[r2SCAN+rVV10] initially bare Rh(100), after adsorbing 10.5 N per nm², reaction N(g) → N(surface), 1.15 nm² cell (remark: this method missed its lab check; a rebuilt layer, which a real surface needn't reach; its electronic state is in doubt; r2SCAN+rVV10's magnetism here may be an artefact): mean energy of reaction for building up this coverage from zero = -4.99 eV
[r2SCAN+rVV10//rev-vdW-DF2] Al/Ru-terminated RuAl(110) with adsorbed HMe-amd, HMe-amd: N,N'-dimethylacetamidine (remark: the same calculation in rev-vdW-DF2 missed its lab check; the slab's lower magnetic state isn't used): adsorption energy, with more negative values meaning stronger binding = -2.29 eV, formation energy referenced to gas-phase CH₄, NH₃ and H₂ = 2.85 eV
[HSE06 on r2SCAN geometries] a-In-Ga-O (cation ratio In:Ga = 1:5), O atom (bonded to 4 Ga at 1.88 to 2.17 Å), defect-free quenched configuration #5 (remark: such values missed their lab check; a learned potential made the glass): C_Q(¹⁷O) = -2.13 MHz
[CCSD(T)//ωB97X-D3(BJ)] gas-phase dissociative electron attachment e⁻ + BPhCl2 → BPhCl⁻ + Cl (remark: not checked against measurements; a ground state's spin is unsure): Eth (thermochemical, 0 K) = 4.33 eV
[r2SCAN+rVV10] α-cristobalite SiO₂(101) slab bearing 4.9 single silanols (≡Si-OH) per square nanometer of surface, band of the antisymmetric C-H stretch of CH3 bonded to two Al (the lower in wavenumber of 2 such; one mode per cell) at the reacting site after the step O-SiMe3* + Al2Me6 → O-Al2Me5* + SiMe4 (earlier: SiMe3(NMe2) binds at O-H and loses NMe2 as HNMe2), simulation cell of 1.6 nm² (remark: not checked against measurements; the product may have lower forms): IR band intensity per simulation cell (electric field along the surface normal) = 0.7 km/mol
[HSE06 ΔSCF] amorphous Al₂O₃ on an amorphous InGa₃Zn₂O₈ substrate, Al atom (bonded to 5 O at 1.80 to 1.99 Å; 3.2 Å from the defect's centre; 0.1 Å into the amorphous InGa3Zn2O8 from the interface) at an O vacancy with added S (charge +2; 1.4 Å into the amorphous InGa3Zn2O8 from the interface) in a stack (remark: atoms' shifts narrowly missed their lab check; one small model of the interface; includes a wider rearrangement of the stack; an unsure alignment; atoms move off their sites; the frozen core made Al's shifts 12% off in test molecules): ΔBE (Al 2p, same atom, with defect minus without) = 1.12 eV
[DFT-HSE06] In adatom defect on a suspended 1T-SnSe₂ monolayer (remark: depends on the cell's size; not checked against measurements): binding energy of the free neutral atom to the sheet (positive if bound) = 2.26 eV
[ωB97M-V//ωB97X-D3(BJ)] the gas-phase dissociative ionization e⁻ + SeCl(NiPr2) → SeCl⁺ + NiPr2 + 2 e⁻ (remark: not checked against measurements): Eth (thermochemical, 0 K) = 11.62 eV
[DFT-HSE06] cubic scandium oxide, F–Al complex (F_O–Al_Sc), lowest-energy structure taken separately for each charge (remark: the supercell may bias an open shell's anisotropy; a charge isn't stable at this strain; not checked against measurements): ε(+1/0) − E_VBM at +2% (001) biaxial strain, lowest-energy orientation = 5.279 eV
[DFT-r2SCAN] fluorine substituting for oxygen in amorphous indium gallium zinc oxide (In:Ga:Zn = 5:1:3), originally fourfold-coordinated O site, 1.99 Å to Zn, 2.08 Å to In, 2.12 Å to Zn, 2.19 Å to In, Fermi level at the bottom of the conduction band, ½F₂ and ½O₂ as references (remark: a learned potential made the glass; not checked against measurements; one site in one model; may include the glass's own relaxation): E_f (q = +1) = -1.42 eV
[r2SCAN+rVV10] initially bare Au(100), after adsorbing 11.9 H per nm², 1.34 nm² cell (remark: from a provisional projection): mean ICOHP of the intact Au–Au back bonds before modification, for surface Au bonded to 2 H of the added atoms = -0.71 eV, final-state average ICOHP of the unbroken back bonds to Au of surface Au atoms having 2 added H neighbors = -0.56 eV
[DFT-HSE06] diamond-cubic germanium in No. 227, substitutional Co, at the measured lattice, charge -2, spin 3/2, about Td symmetry, nucleus: Ge with 1 Co at 2.35 Å and 3 Ge at 2.45 Å, 2.35 Å from the atom with the most spin, mean of 4 alike: net spin within the atom's Voronoi cell = 0.020 electrons, l = 0 projected spin population in the atom's PAW sphere = 0.006 electrons, PAW-sphere p spin population of the atom = -0.016 electrons, d-orbital spin population in the atom's PAW sphere = 0.004 electrons
[RPBE on rescaled r2SCAN geometries] iridium monosilicide in No. 62, substrate-free layer, 1.88 nm thick, parallel to the (001) plane, 24-atomic-layer slab, both surfaces Si-terminated, unrelaxed spacing of 0.89 Å to the subsurface Ir layer, T = 300 K, transport along [100] (remark: not checked against measurements): ballistic-limit G/W = 3.86 G₀/nm, G_ballistic/A = 0.157 ×10¹⁵ S/m², area-normalized ballistic conductance relative to bulk = 0.798, electrical conductivity normalized to the bulk value for the same constant relaxation time = 0.519
[DFT-r2SCAN] Mo segregated at the Σ3 (111)[11̄0] symmetric tilt grain boundary in fcc Ir, 1 solute atom per 0.77 nm² (remark: not checked against measurements): surface segregation energy from a substitutional site in bulk Ir, solute at its most stable site on either fracture surface (negative if bound) = -0.34 eV
[harmonic transition-state theory on r2SCAN+rVV10//rev-vdW-DF2] reaction Mo(C6H6)2* → Mo(cyclo[CCHCHCHCHCH])(C6H6)* + H* on Si-terminated tetragonal MoSi2(112) precovered with 6.1 Cl per nm², A = 1.65 nm² (remark: the same calculation in rev-vdW-DF2 missed its lab check on clean surfaces' barriers; the surface itself rearranges; includes a transfer of charge that depends on the cell, and is probably overstated; the layer rearranges into a higher form than its reference, and a lower one may exist; the search may have missed a lower arrangement of the layer; may include a further rebuilding of the surface; only an estimate, as no saddle converged; may be too fast, as any rise to the separated fragments isn't counted): log₁₀ of the forward rate constant kf (s⁻¹) at 200 °C = -2.5, log₁₀ of the forward rate constant kf (s⁻¹) at 300 °C = -0.1, log₁₀ of the forward rate constant kf (s⁻¹) at 400 °C = 1.6
[rev-vdW-DF2] unmodified ZrO₂(001) in the monoclinic phase, ordered monolayer of the phosphonic acid C6H7O3P (R-PO(OH)2 → RPO3H* + H*, R = phenyl, H* on a surface anion), grafting density 2.48 molecules/nm², 2 per simulation cell (remark: this kind of calculation missed its lab check; such changes were mostly too negative; the surface may rebuild to a lower form; protons moved, so the layer isn't quite the equation's product; includes a rearrangement of the surface): coating-induced vacuum level shift without band bending = -2.00 eV